DFT results

compound	case	method	remark	result
amorphous InGaZnO4	Zn atom (bonded to 4 O at 1.95 to 2.03 Å), defect-free, quenched sample 1	r2SCAN with semicore states	such values missed their lab check; a learned potential made the glass	⁶⁷Zn quadrupole coupling constant (C_Q) 25.3 MHz
amorphous phase of In-Ga-Zn-O with 1:1:2 cation stoichiometry	Zn atom (neighbours O at 1.88, 1.91 and 1.97 Å; nearest metal Ga at 2.88 Å; 2.0 Å from the defect) at an O vacancy (charge +1; the missing O was bonded to 1 Ga and 3 Zn; nearest metals Ga at 1.6 Å, Zn at 2.0 Å, Zn at 2.1 Å, Zn at 2.3 Å and Zn at 3.3 Å)	HSE06 on r2SCAN geometries	not checked against measurements; a learned potential made the glass; the isotropic part lacks core polarization; this form is never the stable one in HSE06	isotropic HFCC of ⁶⁷Zn 24.4 MHz; smallest-magnitude ⁶⁷Zn A-tensor principal component 17.2 MHz; principal ⁶⁷Zn HFCC (middle in magnitude) 21.8 MHz; ⁶⁷Zn hyperfine principal value (largest in magnitude) 34.2 MHz